Simulation summary

monoclinic CsRbMg3SiAs4 (P2) / DFT (r2SCAN) / average distance from Rb to its 20 nearest neighbors 4.119 angstrom / average distance from Cs to its 20 nearest neighbors 4.120 angstrom